Simulation summary

| Crystal | Symmetry | Functional | Result |
|---|---|---|---|
| Ru2SnP2 | I4/mmm | r2SCAN+rVV10 | ρ_calc 8.18 g/cm^3; formation energy ΔE_cp relative to the most competing phases 174 meV/atom; cohesive energy (E_coh) 5.15 eV/atom; D(E_F) 0.37 per eV per atom |
| rhombohedral Hg4Zr5C2N2 | R-3m, #166 | r²SCAN | ρ_calc 10.13 g/cm^3; formation energy ΔE_cp relative to the most competing phases 15 meV/atom; cohesive energy (E_coh) 5.23 eV/atom; D(E_F) 0.33 per eV per atom |
| hexagonal Ti2SbTe2 | P63/mmc, #194 | r2SCAN+rVV10 | ρ_calc 6.22 g/cm^3; formation energy ΔE_cp relative to the most competing phases 27 meV/atom; cohesive energy (E_coh) 4.25 eV/atom; D(E_F) 0.61 per eV per atom |
| rhombohedral Hg2AgPt2 | R-3m, #166 | PBEsol | ρ_calc 16.92 g/cm^3; D(E_F) 0.49 per eV per atom |